First-principles data

[DFT (r2SCAN)] Cl2I2K2Mg [I4/mmm, No. 139], pressure: 2 GPa: 50th-percentile optical transition energy = 8.779 eV
[DFT-PBEsol] Co3Fe [Pmmn, No. 59], pressure: 7.5 GPa: longest Co–neighbour distance in the first coordination sphere = 2.455 Å, relative volume variation = -3.312 %
[HISS+SOC] Cd2Pb3S5 [I4/mmm, No. 139], +1.5% (100) biaxial strain: m_e* = 0.21 m₀
[hybrid DFT (HSE06)] TlSe-type GaInSe2 [I4/mcm, No. 140], P4/ncc before relaxation (remark: doubtful: it includes the strain energy of another functional's geometry): formation energy from the elements = -0.6 eV/atom
[TPSS] CoRuSi4 [R-3m, No. 166] (remark: doubtful: it includes the strain energy of another functional's geometry): formation energy from the elements = -0.3 eV/atom
[r2SCAN-L] Ag2BaSbSi [I4mm, No. 107]: DOS within ~0.2 eV of E_F = 0.265 states/eV per atom
[SevenNet-0 (machine-learned potential)] AlCaIrO6 [P-31c, No. 163]: isotropic shear modulus μ (Hill approximation) = 34.59 GPa, Young's modulus (Voigt–Reuss–Hill average) = 91.84 GPa, C11 = 172.0 GPa, C12 = 92.68 GPa, C13 = 59.65 GPa, C33 = 91.62 GPa
[MS2] GePd2 [I4/mmm, No. 139]: volume = 16 Å3/atom
[DFT-PBEsol] B4Mg [Pnma, No. 62], +1.2% (100) biaxial strain: m_e* = 0.44 m₀
[DFT-PBEsol] Y12AlSn3 [P4/mmm]: volume = 27 Å3/atom
[PBEsol+DMFT] Sc2Ni2O7 [Fd-3m]: max. long-lived d moment (PM state) = 0.000 Bohr magnetons, instantaneous d-shell moment (maximum over sites) = 1.197 Bohr magnetons
[DFT (r2SCAN)] VWZn [P3m1, No. 156], -2% (11-20) biaxial strain: perpendicular strain ε_⊥ along the (11-20) normal = 1.517 %